Calculated properties

Crystal	System	Theory	Remark	Quadrupole coupling C_Q of ¹⁷O [MHz]	Field-gradient asymmetry η
amorphous InGaZnO4	O atom (bonded to 2 In, 1 Ga and 1 Zn; 2.92 Å from the defect) at an O vacancy holding one H (charge -1; as H on metal; the missing O was bonded to 1 In, 1 Ga and 1 Zn; nearest metals Zn at 2.0 Å, In at 2.1 Å, Ga at 2.2 Å, Ga at 2.6 Å and Ga at 2.9 Å)	r2SCAN	such values missed their lab check; a learned potential made the glass; it may ionize in a larger cell; metals trap two of the electrons, and in HSE06 such forms are almost never as stable as charge +1	-1.58	0.40